First-principles data

When a film of WC-type MoP(10-11) on hexagonal TaB<sub>2</sub>(10-11) is calculated with r2SCAN+rVV10, the interface separation energy is 3.67 J m-2, the minimum distance across the interface d<sub>min</sub> is 2.32 Å and the Φ(film) − Φ(substrate) is 0.126 eV.
When Sn(100) on Mo2N(101) (anti-anatase structure) is calculated with r2SCAN+rVV10, the work of interfacial separation per unit area is 2.16 J m-2, the min(W<sub>sep</sub>, 2γ_metal) is 1.19 J m-2, the contact angle is 0 ° and the interlayer distance at the interface is 1.87 Å.
When a film of hexagonal LaBr<sub>3</sub>(10-10) on hexagonal MoSe<sub>2</sub>(0001) is calculated with r2SCAN+rVV10, the interface separation energy is 0.181 J m-2, the minimum distance across the interface d<sub>min</sub> is 3.53 Å and the interfacial dipole energy is -0.0151 eV.
When a film of bcc Li(111) on fcc Pt(111) is calculated with r2SCAN+rVV10, the interface separation energy is 3.68 J m-2, the minimum distance across the interface d<sub>min</sub> is 2.53 Å and the Φ(film) − Φ(substrate) is -2.95 eV.
When a film of cubic TiRu(100) on hexagonal YB<sub>2</sub>(10-11) is calculated with r2SCAN+rVV10, the interface separation energy is 3.99 J m-2, the minimum distance across the interface d<sub>min</sub> is 2.06 Å and the Φ(film) − Φ(substrate) is 0.557 eV.
We ran r2SCAN+rVV10 on a film of cubic PtP<sub>2</sub>(100) on perovskite CaSnO<sub>3</sub>(010) and found that its interface separation energy is 2.11 J m-2, its minimum distance across the interface d<sub>min</sub> is 1.62 Å and its interfacial dipole energy is 1.04 eV.
We ran r2SCAN+rVV10 on a film of TiO<sub>2</sub>(100) [P4<sub>2</sub>/mnm] on cubic BaO(100) and found that its interface separation energy is 0.477 J m-2, its minimum distance across the interface d<sub>min</sub> is 2.84 Å and its interfacial dipole energy is 1.95 eV.
When a film of cubic CaS(100) on tetragonal ThOS(001) is calculated with r2SCAN+rVV10, the interface separation energy is 1.01 J m-2, the minimum distance across the interface d<sub>min</sub> is 2.70 Å and the interfacial dipole energy is -1.29 eV.
We ran r2SCAN+rVV10 on a film of monoclinic CuAl(11-2) on rhombohedral KYS<sub>2</sub>(10-14) (remark: this method failed a lab check: work of separation) and found that its interface separation energy is 0.891 J m-2.
When a film of monoclinic NbAs<sub>2</sub>(001) on orthorhombic LaYO<sub>3</sub>(100) is calculated with r2SCAN+rVV10 (remark: this method failed a lab check: work of separation), the interface separation energy is 1.69 J m-2.
When a film of hexagonal Cr<sub>2</sub>AlC(0001) on orthorhombic SrH<sub>2</sub>(001) is calculated with r2SCAN+rVV10 (remark: this method failed a lab check: work of separation), the interface separation energy is 1.76 J m-2.
We ran r2SCAN+rVV10 on a film of orthorhombic Bi<sub>2</sub>SiO<sub>5</sub>(110) on rhombohedral RbTmO<sub>2</sub>(10-11) and found that its interface separation energy is 0.813 J m-2, its minimum distance across the interface d<sub>min</sub> is 2.12 Å and its interfacial dipole energy is 1.70 eV.
We ran r2SCAN+rVV10 on I-42d SiO2(001) on I4/mmm Ca4Bi2O(001) and found that its interface separation energy is 2.10 J m-2, its minimum distance across the interface d<sub>min</sub> is 2.15 Å and its interfacial dipole energy is 2.56 eV.
We ran r2SCAN+rVV10 on a film of orthorhombic AuSn<sub>4</sub>(010) on cubic FeSi(100) (remark: this method failed a lab check: work of separation) and found that its interface separation energy is 2.16 J m-2.
We ran r2SCAN+rVV10 on a film of hexagonal SrIn<sub>2</sub>P<sub>2</sub>(0001) on cubic AgBr(100), fit 3 and found that its interface separation energy is 0.999 J m-2, its minimum distance across the interface d<sub>min</sub> is 2.61 Å and its interfacial dipole energy is 0.146 eV.
We ran r2SCAN+rVV10 on P-3m1 Mg3Sb2(01-11) on P63/mmc Li3As(10-11), fit 4 and found that its interface separation energy is 0.704 J m-2, its minimum distance across the interface d<sub>min</sub> is 2.59 Å and its interfacial dipole energy is 1.86 eV.